We ran r²SCAN on one extra Rh atom in carbon-doped silicon oxide (SiCOH) with a 1:3 methyl-to-Si ratio (charge state -1, averaged over the lowest-energy site in each cell) (remark: this method missed its lab check; the glass is a bond-switching model) and found that its distance from Rh to its nearest neighbor is 1.93 Å.
We ran r²SCAN on a single interstitial Rh atom in a-La2Si2O7 (charge state 0, averaged over the lowest-energy site in each cell) (remark: this method missed its lab check; a learned potential made the glass) and found that its distance from Rh to its nearest neighbor is 2.01 Å.
We ran r²SCAN on a single interstitial Rh atom in a-TeO2 (charge state -1, averaged over the lowest-energy site in each cell) (remark: this method missed its lab check; a learned potential made the glass) and found that its distance from Rh to its nearest neighbor is 2.06 Å.